Simulation summary

| Formula | Functional | Remark | Hole barrier [eV] |
|---|---|---|---|
| a-Ba0.8Zr0.2O1.2–monolayer WSe2 interface | r2SCAN with hybrid band edges | a learned potential made the glass; this method failed its lab check | -0.139 |
| a-Sr0.7Nb0.3O1.45–GaN interface | r2SCAN with hybrid band edges | a learned potential made the glass; this method missed its lab check | 0.775 |
| Fm-3m ThN(100) on R3m GeTe(11-20) | r2SCAN+rVV10 with HSE06 band edges | this method failed a lab check: a barrier's change between two metals on one substrate | 0.08 |
| amorphous Ti0.9Zr0.1O2 on GaN | r2SCAN with hybrid band edges | a learned potential made the glass; this method missed its lab check | 0.839 |